Computed values

PBEsol gives YAl$_{3}$O$_{6}$ (C2/m, no. 12) (remark: doubtful: it includes the strain energy of another functional's geometry) a formation enthalpy of -3.14 eV per atom.
PET-OMat-S (machine-learned potential) predicts that Ga$_{3}$Ge$_{2}$ (P4/mbm, no. 127) (remark: doubtful: it relaxed to a cell whose proportions differ from the given one's by over 8%) has a formation enthalpy of 0.15 eV per atom.
PBE+U gives EuPbSiO4 (P212121) a formation enthalpy of -2.85 eV per atom.
PBE gives Ti$_{5}$CN$_{4}$ (I4/m, no. 87) a formation enthalpy of -1.59 eV per atom.
SevenNet-0 (machine-learned potential) gives Sn$_{2}$ZrTiO$_{6}$ (Fm$\bar{3}$m, no. 225) a formation enthalpy of -2.25 eV per atom.
r²SCAN predicts that MgCu7S6Se2 (P3m1) has a formation enthalpy of -0.40 eV per atom.
rev-vdW-DF2 predicts that Si$_{6}$C$_{5}$Ge (P3m1, no. 156) has a formation enthalpy of -0.07 eV per atom.
MACE-MPA-0 (machine-learned potential) predicts that MgIn$_{2}$SiO$_{6}$ (I4/m, no. 87) has a formation enthalpy of -2.10 eV per atom.
PBE+U gives K2GdCdSb2 (Pmc21) a formation enthalpy of -0.49 eV per atom.
r²SCAN gives B2 potassium bromide a formation enthalpy of -2.03 eV per atom. Experiment gives KBr (NaCl type, Fm-3m) a formation enthalpy of -94.12 kcal/mol, or -2.041 eV/atom (298 K).
PBEsol predicts that Al$_{4}$AsSb$_{2}$P (Pm, no. 6) (remark: doubtful: it includes the strain energy of another functional's geometry) has a formation enthalpy of -0.26 eV per atom.
PBE gives Sr3NbHf2O9 (P4/mmm) a formation enthalpy of -3.19 eV per atom.
PBE gives Pb$_{3}$GeSn$_{2}$ (Cm, no. 8) a formation enthalpy of 0.18 eV per atom.
PBE predicts that Pb$_{2}$CaFeO$_{4}$ (Pmmm, no. 47) (remark: doubtful: it includes the strain energy of another functional's geometry) has a formation enthalpy of -1.23 eV per atom.
PBEsol gives NbCrCN (P3m1) a formation enthalpy of -0.48 eV per atom.
MACE-MPA-0 (machine-learned potential) predicts that GePbC$_{2}$ (R3m, no. 160) (remark: doubtful: it relaxed to a cell whose proportions differ from the given one's by over 8%) has a formation enthalpy of 0.82 eV per atom.